Simulation summary

r2SCAN meta-GGA run on Pt₃Mn₂Fe (P3m1, #156) (remark: not the ground state; doubtful: it includes the strain energy of another functional's geometry) finished: ΔE_f = -0.27 eV atom⁻¹
RPA@PBEsol run on Nb2Co4Si3 (P-3m1) (remark: doubtful: it includes the strain energy of another functional's geometry) finished: ΔE_f = -0.14 eV atom⁻¹
r²SCAN+rVV10 run on VMoS₃Se (Pm, #6) finished: ΔE_f = -0.89 eV atom⁻¹
rSCAN run on HgNa (R3̄m, #166) (remark: doubtful: it includes the strain energy of another functional's geometry) finished: ΔE_f = -0.18 eV atom⁻¹; vs experiment: HgNa (Cmcm): formation enthalpy -43 kJ/mol (298 K)
DFT-LDA run on Al₄NP₂As (Pmm2, #25) finished: ΔE_f = -0.73 eV atom⁻¹
PET-MAD-S 1.6 (machine-learned potential) run on ZnAuAgSiTe₄ (I4̄, #82) finished: ΔE_f = -0.18 eV atom⁻¹
r²SCAN-L run on InSc₂YC (P4/mmm, #123) finished: ΔE_f = -0.71 eV atom⁻¹
PET-OMAD-S (machine-learned potential) run on GaPtTi₄ (I422, #97) finished: ΔE_f = -0.44 eV atom⁻¹
r2SCAN meta-GGA run on CdPb₂S₂Se (Imm2, #44) finished: ΔE_f = -0.68 eV atom⁻¹
PET-OMAD-S (machine-learned potential) run on AlZnCu₄ (C2/m, #12) finished: ΔE_f = -0.15 eV atom⁻¹
PET-OMat-S (machine-learned potential) run on Ni₆Hf₂B (Fm3̄m, #225) finished: ΔE_f = -0.44 eV atom⁻¹
rev-vdW-DF2 run on MoReSnS₆ (P3m1, #156) finished: ΔE_f = -0.44 eV atom⁻¹
r²SCAN+rVV10 run on Hg₂PbSSe₂ (P3m1, #156) (remark: doubtful: it includes the strain energy of another functional's geometry) finished: ΔE_f = -0.31 eV atom⁻¹
DFT (PBEsol) run on Mn5Ir (Cmmm) finished: ΔE_f = -0.11 eV atom⁻¹
DFT-LDA run on Sc₂O₃ (C2/m, #12) finished: ΔE_f = -3.87 eV atom⁻¹; vs experiment: Sc2O3 (Ia-3): formation enthalpy -1906.7 kJ/mol, or -3.9523 eV/atom (298 K)
DFT (PBEsol) run on KIBr₂ (P6₃/mmc, #194) finished: ΔE_f = -1.09 eV atom⁻¹